Computed values

Sn4InSb7 [P2_1/m] / r2SCAN+rVV10 / bulk modulus: 43 GPa